| Crystal | Space group | Theory | Curie-Weiss temperature by linear response [K] | Mean-field Néel temperature by linear response [K] |
|---|---|---|---|---|
| LaCu₂O₃ | Cmmm | r2SCAN linear response | -63 | 110 |